Computed values

With r2SCAN, we obtain for ScRhCu₂ (#99) a net spin moment of 0.0 Bohr magnetons per atom. Calculations on BaTa5Ni3 (C2/m) with r2SCAN yield a net spin moment of 0.0 Bohr magnetons per atom.